Q: What does SevenNet-0 (machine-learned potential) give for Co2Pd (100) (Immm, #71) (3.9 Å thick film)?
A: The specific surface energy is 2.2 J/m².